crystal; symmetry; case; method; result
Mg₃Pd₄Al₂; P-3m1, No. 164; -; HSEsol; density of states within about 0.4 eV of the Fermi level 0.312 states/eV per atom
YSiO; R-3m, No. 166; neutral V_Si, simulation box of 24 atoms; DFT (LDA); theoretical gap between filled and empty levels 0.000 eV